DFT results

GGA-PBE gives MgPdTe₄ (P2₁/c) a theoretical VBM–CBM gap of 0.00 eV.
optB88-vdW gives Sr₂RuSnO₆ (I4/m) (at 10 GPa) a theoretical VBM–CBM gap of 0.00 eV.
LAK predicts that Ti₆VC₂N₅ (R3m) has a theoretical VBM–CBM gap of 0.00 eV.
rSCAN predicts that CuRu2P2I2 (F-43m) has a theoretical VBM–CBM gap of 0.00 eV.
HSE06@PBE predicts that 6H-silicon carbide has a theoretical VBM–CBM gap of 2.93 eV. Measurements on it find a band gap of 2.9 eV (6H, 298 K).
GW (G0W0@PBE) predicts that GeSi3 (R3m) (-3% biaxial strain in the (0001) plane) has a theoretical VBM–CBM gap of 0.71 eV.
GGA-PBE gives ordered Hf₀.₅Zr₀.₅ (P-6m2) (+2% biaxial strain in the (0001) plane, other dimensions held) a theoretical VBM–CBM gap of 0.00 eV.
GGA-PBEsol predicts that yttrium nitride (Fm-3m) (on the lattice of LuN) has a theoretical VBM–CBM gap of 0.00 eV. Measurements on unstrained YN (Fm-3m) find a band gap of 1.5 eV.
r²SCAN gives Zr₂NO (R-3m) a theoretical VBM–CBM gap of 0.00 eV.
r²SCAN gives SrBaZr₂O₆ (Fm-3m) a theoretical VBM–CBM gap of 3.81 eV.
GW (G0W0@PBE) predicts that gallium nitride (P6₃/mmc) (at 3 GPa) has a theoretical VBM–CBM gap of 2.37 eV. Experiment gives GaN (P63mc) at ambient pressure a band gap of 3.39 eV (300 K).
TASK gives LuBi₂O₄Cl (P4/mmm) (-0.5% biaxial strain in the (001) plane) a theoretical VBM–CBM gap of 2.56 eV.